Computed values

Compound; Symmetry; Case; Method; Remark; Result
wurtzite AlN alloyed with La at 8.33% of the cation sites; -; (0001) film at 0% biaxial strain, one quasi-random Al44La4N48 cell; DFT-LDA; not checked against measurements; √(C_33^D/ρ) 9.58 km/s
cubic copper; Fm-3m, no. 225; (111) cleavage through a layer of substitutional Zr on Cu sites, 4.52 Zr per nm² or 1 per 4 primitive cells of the plane, neutral cell, cut between atomic planes 2.06 Å apart; r2SCAN meta-GGA; -; normal traction T_n at rigid opening δ = 2.2 Å 3.42 GPa
the aqueous conversion of [FeF3(H2O)3] (octahedral, sextet) to [FeF3(H2O)2] (trigonal bipyramidal, sextet); -; balanced by liquid water; r2SCAN-D4/SMD//B3LYP-D4 with no outer waters; not checked against measurements; ΔG° at 25 °C 8.9 kJ mol⁻¹
the reactant complex of the gas-phase protolysis Ni(acac)2 + CH3OH → Ni(CH3O)(acac) + Hacac; -; "triplet; Hacac: acetylacetone (enol), acac: acetylacetonate"; ωB97X-V; -; "r_Ni–O (bond cleaved in the reaction) 1.97 Å; Mayer bond order for the nickel–oxygen bond that undergoes cleavage in the reaction 0.90; r_H–O (bond cleaved in the reaction) 0.97 Å; Mayer bond order for the hydrogen–oxygen bond that undergoes cleavage in the reaction 0.94; d(Ni–O) for the bond formed by the reaction 2.12 Å; Mayer bond order of the new Ni–O bond made by the reaction 0.30"
non-crystalline Al2O3 carrying 7.2 OH per nm² of surface; -; "C atom (in C2H6In; bonded to 3 H and In; one of 2 alike) of reacted InMe3 (split into C2H6In (on O) and CH3 (on Al)), coverage 0.90 per nm²"; r2SCAN on r2SCAN+rVV10 geometries; "one small patch, and a learned potential made the glass; the surface is metastable, as it has a lower form; other products may be lower"; "ground-state Bader charge of C -0.36 e; Bader charge on C in the core-hole state, including the charge of the hole -1.18 e; number of electrons gained by the adsorbate on core-hole formation from Bader analysis, which overestimates the charge transfer 0.16; range of initial-state C 1s core-level shifts among like atoms (max − min) 0.09 eV"
the reaction CH2CHCHCH2* → CH2CHCHCH* + H* on Ru(0001); -; -; rev-vdW-DF2; not checked against measurements; ΔE_rxn (species adsorbed separately) -0.31 eV
wurtzite gallium nitride; P6_3mc, no. 186; complex formed by a calcium atom occupying a gallium lattice site and hydrogen in an interstitial position (Ca_Ga–H_i), charge 0, Cs symmetry, local vibrational mode: the 3rd highest of 4, a bend or wag of H across its bond to N; r2SCAN meta-GGA; -; harmonic frequency 1034 cm⁻¹
amorphous InGaZnO4 (a-InGaZnO4); -; Ga atom (bonded to 4 O at 1.84 to 1.90 Å) (the lower in coupling of 2 such), defect-free, quenched sample 3; r2SCAN meta-GGA; "such values missed their lab check; a learned potential made the glass; the sign means little, as η is near 1"; "⁷¹Ga quadrupolar coupling constant C_Q 6.3 MHz; asymmetry parameter η of the electric field gradient tensor 0.94"
aqueous [GeF2(OH)4]²⁻; -; octahedral, singlet; ωB97M-V/SMD//B3LYP-D4 with 12 explicit outer waters; -; total charge on the outer waters from IAO population analysis -0.59 e
monoclinic ZrO2; P21/c; N on O's site next to interstitial H, charge -1, spin 1/2, on the O site with 3 Zr at a mean 2.09 Å, about C1 symmetry, nucleus: Zr with 6 O at 2.13 to 2.28 Å, 1 N at 2.17 Å and 1 H at 2.41 Å, with the most spin; PBEsol on HSE06 geometries; this charge is never the stable one; Voronoi spin population of the atom 0.215 electrons
non-crystalline SiO2 with 4.1 surface OH per nm²; -; reaction OH* + MeSO3H → O3SMe* + H2O (surface group's replacement), 1.45 nm² cell; HSE06-D3(BJ)//r2SCAN+rVV10; "not checked against measurements; one patch of a glass that a learned potential made"; "adsorption energy prior to reaction, negative for binding -1.21 eV; E_rxn (separated products vs. separated reactants) -0.48 eV; energy of reaction from isolated reactants to isolated products, at the best site identified -0.54 eV; energy of the adsorbed products relative to the separated reactants, before desorption -1.02 eV; E_des of the gaseous product 0.54 eV"
aqueous-phase [Fe(C3H2O4)2(H2O)2]−; -; "octahedral, sextet, ligand bound by 4 carboxyl O; ligand, in any protonation state: malonate"; ωB97M-V/SMD//B3LYP-D4 with 12 explicit outer waters; -; total charge on the outer waters from IAO population analysis -0.09 e
HfO2(-111) (monoclinic, hydroxylated, 2.3 terminal OH nm⁻² + 2.3 bridging OH nm⁻²); -; "surface Hf atom (bonded to 6 O, and to Ru of the adsorbate; 1.6 Å below the adsorbate-free surface's top heavy atom) beside the adsorbed product of the step O-H* + Ru(EtCp)(dmpd) → O-Ru(EtCp)* + Hdmpd (dmpd = 2,4-dimethylpentadienyl), coverage 0.76 per nm²"; HSE06 ΔSCF on r2SCAN+rVV10 geometries; "its lab check passed, but had no case like this; its calibration, in a metal, may not carry over; the product may have lower forms; less sure for a transition metal in a compound"; Hf 4f7/2 binding energy (referenced to the vacuum level of the adsorbate-free surface, calibrated to one measured line) 21.01 eV
gas-phase reaction GeCl3(StBu) → GeCl3(SH) + Me2C=CH2; -; -; transition-state theory on r2SCAN-D4//PBE0-D3(BJ); not checked against measurements; "log10 k∞ (s⁻¹) at 200 °C -3.0; log10 k∞ (s⁻¹) at 300 °C 0.0; log10 k∞ (s⁻¹) at 400 °C 2.1"
the reaction SiHN(CH3)2* → N(CH3)2* + SiH* on Si-terminated HfSi(210) (axes b < c < a); -; -; rev-vdW-DF2; -; "N–Si distance in the transition state, breaking bond 2.73 Å; magnitude of the TS imaginary frequency with the slab atoms held fixed 108 cm⁻¹; q_ads(TS), net Bader charge -0.81 e; change in forward activation energy on including zero-point energy -0.05 eV"
hexafluorobutadiene adsorbed on TiN(111), with a full layer of O in the places of the next N; -; coverage 1.08 per nm², intact; vdW-DF2; "not checked against measurements; an idealized termination"; adsorption energy E_ads (negative = exothermic) -0.44 eV
gas-phase reaction SeH(NCO) → SeH + NCO; -; -; a collision-limit estimate on PBE0-D3(BJ); not checked against measurements; "log10(k∞,max/s⁻¹) at 200 °C -10.5; log10(k∞,max/s⁻¹) at 300 °C -5.8; log10(k∞,max/s⁻¹) at 400 °C -2.4"
gaseous B(allyl)Me2⁺; -; doublet, cation of: (allyl)dimethylborane; ωB97X-D3(BJ); -; "shortest centre–ligand B–C bond distance 1.544 Å; center-to-ligand d_max(B–C) 3.325 Å; C–B–C angle 131 °; smallest C-B-allyl angle 110 degrees; largest C-B-allyl angle 113 degrees"
Si(100)-(2×1), with one H on each dimer atom; -; gain peak (mostly the Si-H stretch of SiH bonded to three Si) in the infrared difference spectrum (after less before, reacting groups only, field normal to the surface, 20 cm-1 line width) of the step Si-H* + RuCp2 → Si-Ru(C5H5)* + CpH, 1.2 nm² cell; r2SCAN+rVV10; "not checked against measurements; this method's intensities are noisy on Si and Ge, and weak ones by twofold or more; the product may have lower forms"; ΔI_IR gained per cell (equal-height single line) 24 km/mol
near-interfacial H_i defect in an a-Al2O3/a-InGaZnO4 stack; -; 5.2 Å into the amorphous Al2O3 from interface 2, bonded to 1 O at charge +1, bonded to 1 Al at charge -1; HSE06 hybrid DFT; "one site in one model; this method missed its lab check"; one third of the trace of the 1H hyperfine tensor A, atom with the most spin, charge state 0 1309.2 MHz
polar Pca2₁ phase of ZrO2 with 6.25 cat.% Al and 6.25 cat.% Ta; -; stress-free, one quasi-random Zr28Al2Ta2O64 cell, single domain, axis 1 the long one and 3 along the polarization as counted from fluorite; r2SCAN meta-GGA; not checked against measurements; "piezoelectric charge constant d33 -2.4 pm/V; piezoelectric charge constant d31 -9.6 pm/V; piezoelectric charge constant d32 -2.7 pm/V; piezoelectric charge constant d15 -8.5 pm/V; piezoelectric charge constant d24 11.1 pm/V; d33,f of a substrate-clamped film along the c axis -5.07 pm/V"
cubic ruthenium aluminide; Pm-3m, no. 221; interstitial fluorine (F_i) diffusion, at the highest saddle for diffusion in three dimensions, F next to 3 Al and 2 Ru; r2SCAN meta-GGA; rough, from a coarse k-mesh; relaxation volume 15.4 Å^3
Mo(110) with half a monolayer of O adsorbed at three-fold hollows in a (2×1) pattern; -; "C atom (bonded to 3 H and C; one of 2 alike) of intact adsorbed 3-hexyne, coverage 0.89 per nm²"; PBEsol ΔSCF on r2SCAN+rVV10 geometries; "not checked against measurements; a bond of the surface opens"; core-level C 1s binding-energy shift (relative to C bonded to 3 H and C in gaseous hexyne, after adding the adsorbate-free surface's work function) -1.06 eV
[Hf(H2O)8]⁴⁺(aq); -; square antiprismatic, singlet; ωB97M-V/SMD//B3LYP-D4 with no outer waters; -; "IAO charge on Hf 1.90 e; mean IAO partial charge on the H₂O ligands 0.26 e; most positive H atomic charge (IAO) 0.459 e"
gas-phase reaction MoOF4 + SiF(OH)(OSiH3)2 → MoO(OSiF(OSiH3)2)F3 + HF; -; "second reactant: a molecular model of a silanol beside a fluoride; surface modeled: silica"; PW6B95-D3(BJ)//ωB97X-D3(BJ); "not checked against measurements; the new group bends back onto the metal, which a surface may not allow"; heat of reaction ΔH at 298 K -13.4 kJ mol⁻¹
clean Si(001)-2×1, strained by −1.5% in its plane; -; reaction S (adatom) + Si (top layer) → S (top layer) + Si (adatom) (an adatom's exchange into the top layer), 2.29 nm² cell; HSE06-D3(BJ)//r2SCAN+rVV10; "not checked against measurements; a bare dimer is flat rather than buckled in some state"; "activation barrier 1.56 eV; activation energy for the back reaction 0.55 eV; overall reaction barrier, maximum energy rise from any state to a subsequent state 1.65 eV"
gas-phase reaction BH2N(C(CH3)(NCH(CH3)2))(CH(CH3)2) → BH2N(C(CH3)(NCHCH3))(CH(CH3)2) + CH3; -; -; rev-vdW-DF2//PBE0-D3(BJ); not checked against measurements; ΔH_rxn at 298 K 301.0 kJ mol⁻¹
clean Ge(001)-2×1 terminated by a monolayer of P; -; reaction 2 P (top layer) → P2(g) + a dimer vacancy (desorption of a group V dimer) at the two atoms of one dimer (bare P and bare P), 2.56 nm² cell; RPBE//r2SCAN+rVV10; "not checked against measurements; for the first to leave a perfect terrace; no saddle was found"; activation barrier 3.78 eV
F2/C54-TiSi2(001) adsorption system with a bare substrate; -; coverage 0.64 per nm², reacted: split into 2 × F (on Ti), 1 F-F bond opened; r2SCAN+rVV10; "not checked against measurements; the thin slab distorts; the surface is metastable, as it has a lower form"; adsorption energy with surface reaction, referenced to the gas-phase molecule (exothermic negative) -9.69 eV
gas-phase reaction BiH3 → BiH + H2; -; -; transition-state theory on r2SCAN-D4//PBE0-D3(BJ); "not checked against measurements; the products need a change of spin"; "log10 k∞ (s⁻¹) at 200 °C 1.9; log10 k∞ (s⁻¹) at 300 °C 4.0; log10 k∞ (s⁻¹) at 400 °C 5.4"
cubic germanium; Fd-3m, no. 227; Hf_Ge at the (111) intrinsic stacking fault, charge 0, relative to its site in the bulk; r2SCAN (VASP); not checked against measurements; "E_site at d = 0.4 Å from the fault center (hexagonal layer) -0.221 eV; E_site at d = 2.9 Å from the fault center (hexagonal layer) -0.155 eV; segregation energy in a cubic-stacked layer 3.7 Å from the fault centre -0.078 eV; segregation energy in a cubic-stacked layer 10.3 Å from the fault centre -0.004 eV"
F at the Σ5 (210)[001] symmetric tilt grain boundary in fcc Rh; -; interstitial, 1.24 solute atoms per nm²; PBEsol + Landauer transport; "the same calculation in r2SCAN missed its lab check on pure metals' clean boundaries; may not be converged"; "change in specific resistance relative to the clean grain boundary 0.033 fΩ m²; AR 0.351 fΩ m²; average electron reflection coefficient 45.1 %; G/A (Landauer) 1.286 ×10¹⁵ S/m²"